First-principles data

- surface reaction Ti(CH3)Cl3* + H* → TiCl3* + CH4* on the Si-terminated (111) surface of C54 TiSi2: harmonic transition-state theory on optB88-vdW//rev-vdW-DF2 (remark: the same calculation in rev-vdW-DF2 missed its lab check on barriers) log10 of the forward rate constant in s⁻¹ (200 °C, per site at unit coverages) 3.7, log10 of the forward rate constant in s⁻¹ (300 °C, per site at unit coverages) 5.4, log10 of the forward rate constant in s⁻¹ (400 °C, per site at unit coverages) 6.6, log10 of the backward rate constant in s⁻¹ (300 °C, per site at unit coverages) -2.2
- reaction HCOOH* → HCO* + OH* on Mo(110) precovered with 1.7 PhEt per nm², 1.75 nm² cell, PhEt: ethylbenzene: harmonic transition-state theory on rev-vdW-DF2 (remark: this method missed its lab check on clean surfaces' barriers; the search may have missed a lower arrangement of the layer) log10 of the forward rate constant in s⁻¹ (200 °C) 9.8, log10 of the forward rate constant in s⁻¹ (300 °C) 10.5, log10 of the forward rate constant in s⁻¹ (400 °C) 11.0, log10 of the backward rate constant in s⁻¹ (300 °C, per site at unit coverages) -2.1